Calculated properties

In experiments on unstrained CdS (greenockite, P63mc), the band gap is 2.4 eV. DFT (LDA) predicts that wurtzite cadmium sulfide (-2.4% uniaxial strain along [11-20]) has a calculated band gap of 0.90 eV.
DFT-PBE predicts that La₃Sc₂InN₆ (#156) (on the lattice of Y3Sc2InN6) has a calculated band gap of 0.00 eV.
DFT (r2SCAN) gives an isolated sheet of titanium diselenide (-2% biaxial strain in its plane) a calculated band gap of 0.00 eV.
hybrid DFT (HSE06) gives InSc2N3 (P-3m1) a calculated band gap of 2.16 eV.
Measurements on HfO2 (phase not stated) find a band gap of 5.5 eV. HSE06@PBE predicts that hafnium oxide (#12) has a calculated band gap of 6.80 eV.
HSEsol gives Ba₃ZrTi₂O₉ (#25) (at 10 GPa) a calculated band gap of 3.58 eV.
DFT-PBEsol gives ordered Hf₁.₅Zr₁.₅N₂ (#12) a calculated band gap of 0.00 eV.
HSE06@PBE predicts that LiAgNb2O6 (R3) has a calculated band gap of 4.54 eV.